Simulation summary

According to PBE+D3(BJ), ordered Ga0.5In0.5Sb (#216) (remark: doubtful: it includes the strain energy of another functional's geometry) has a formation energy of -0.1 eV per atom.
According to DFT (PBEsol), Sn2LiAg3H4 (#5) has a formation energy of 0.2 eV per atom.
At the PET-OMat-S (machine-learned potential) level, half-Heusler TiPtGe (F-43m) shows a formation energy of -0.9 eV per atom.
At the SevenNet-0 (machine-learned potential) level, TiCoZn2 (#123) shows a formation energy of -0.2 eV per atom.
According to DFT-LDA, Ga3PAs2 (#156) has a formation energy of -0.3 eV per atom.
According to PBE+U, Cs2Cu3MnO4 (#72) has a formation energy of -1.1 eV per atom.
At the r2SCAN meta-GGA level, Zn2SSe (P-4m2) (remark: doubtful: it includes the strain energy of another functional's geometry) shows a formation energy of -0.9 eV per atom.
At the DFT-LDA level, ordered Ta0.5Nb0.5N (#156) shows a formation energy of -1.3 eV per atom.